{"formula": "Cs1 Lu1 S2", "sg": "R-3m", "xc": "DFT-LDA", "hole mass (harmonic mean over directions) [m_e]": 0.492}
{"formula": "ZnSnO3", "sg": "R32", "xc": "DFT (PBEsol)", "hole mass (harmonic mean over directions) [m_e]": 1.653}
{"formula": "ordered W0.5Mo0.5O3", "sg": "Pmc21", "case": "under biaxial strain of +1.5% in the (001) plane, other dimensions fixed", "xc": "rev-vdW-DF2", "hole mass (harmonic mean over directions) [m_e]": 1.839, "energy relative to the unstrained cell [meV/atom]": 5.006, "mean in-plane stress, positive in tension [GPa]": 4.467}
{"formula": "Ba2 O6 Sn1 Ti1", "sg": "P4/mmm", "case": "(100) plane strained biaxially by -0.8%", "xc": "DFT (PBEsol)", "remark": "doubtful", "hole mass (harmonic mean over directions) [m_e]": 1.077}
{"formula": "GeSi3", "sg": "Pmn21", "case": "+0.75% biaxial strain in the (001) plane", "xc": "DFT (PBEsol)", "hole mass (harmonic mean over directions) [m_e]": 0.181, "energy relative to the unstrained cell [meV/atom]": 1.110, "mean in-plane stress, positive in tension [GPa]": 1.172}
{"formula": "K3TeF", "sg": "Pm-3m", "case": "+1.2% biaxial strain in the (001) plane", "xc": "DFT (PBEsol)", "hole mass (harmonic mean over directions) [m_e]": 0.649, "energy relative to the unstrained cell [meV/atom]": 1.055, "mean in-plane stress, positive in tension [GPa]": 0.581}
{"formula": "ordered ZnS0.25Se0.5Te0.25", "sg": "Cm", "xc": "DFT-LDA", "hole mass (harmonic mean over directions) [m_e]": 0.246}
{"formula": "Al1 O6 Sb1 Sr2", "sg": "Fm-3m", "case": "external pressure of 5 GPa", "xc": "PBE+D4", "remark": "doubtful", "hole mass (harmonic mean over directions) [m_e]": 0.919}
{"formula": "α-trisilicon tetranitride", "case": "under biaxial strain of +1% in the (0001) plane, other dimensions fixed", "xc": "DFT (PBEsol)", "remark": "doubtful", "hole mass (harmonic mean over directions) [m_e]": 1.351}
{"formula": "Al1 Cl2 Cr1 O2", "sg": "Pmm2", "case": "uniaxial strain ∥ [010]: +3%", "xc": "LDA+U", "remark": "doubtful", "hole mass (harmonic mean over directions) [m_e]": 1.352}
{"formula": "ordered Bi2S1.5Te1.5", "case": "two-dimensional crystal, biaxially strained in plane by +2.4%", "xc": "DFT (PBEsol)", "remark": "doubtful", "hole mass (harmonic mean over directions) [m_e]": 0.495}
{"formula": "As2 Bi1 Mg6 Sb1", "sg": "Ama2", "xc": "DFT (PBE)", "remark": "doubtful: the gap is so narrow that the bands may be inverted", "hole mass (harmonic mean over directions) [m_e]": 0.172}
{"formula": "Sc2O2S", "sg": "P63/mmc", "case": "+0.5% uniaxial strain along [1-100]", "xc": "DFT (PBEsol)", "hole mass (harmonic mean over directions) [m_e]": 0.859, "energy relative to the unstrained cell [meV/atom]": 0.144, "uniaxial stress, positive in tension [GPa]": 0.843}
{"formula": "ordered ZnScAl0.5Ga0.5O4", "sg": "Pm", "xc": "DFT (PBE)", "remark": "doubtful", "hole mass (harmonic mean over directions) [m_e]": 1.517}
{"formula": "Sc2AlGaO6", "sg": "R3", "case": "+3.6% biaxial strain in the (0001) plane", "xc": "DFT-LDA", "hole mass (harmonic mean over directions) [m_e]": 0.922}
{"formula": "Ag3SBr (silver sulfobromide)", "sg": "R3", "xc": "DFT (PBEsol)", "remark": "doubtful", "hole mass (harmonic mean over directions) [m_e]": 1.056}